crystal, system, theory, remark, result
"slab model of the antipolar orthorhombic Pbca HfO₂ (010) surface (free-standing, 6 cation layers)", "indices based on a 10.0 × 5.2 × 5.0 Å unit cell, bare surfaces", one-shot HSE06 on r²SCAN+rVV10 orbitals and geometries, not checked against measurements; the k-mesh can miss a band edge, "electron affinity (from the bulk band edge, mean of both faces) 3.87 eV"
a free-standing (-111) film of 5 cation layers cut from monoclinic (P21/c) ZrO2, "1×2 cell, bare", one-shot HSE06 on r²SCAN+rVV10 orbitals and geometries, not checked against measurements; the k-mesh can miss a band edge, "electron affinity (from the bulk band edge, mean of both faces) 2.58 eV"
unsupported (101) nanosheet comprising 8 cationic layers of orthorhombic Pca21-Hf₀.₅Zr₀.₅O₂, "polar axis: c, ordering: alternate Hf and Zr planes, adsorbates: none", r²SCAN+rVV10, not checked against measurements; the k-mesh can miss a band edge, "electron affinity (from the bulk band edge, polarization's positive face) 1.10 eV; electron affinity (from the bulk band edge, polarization's negative face) 3.22 eV"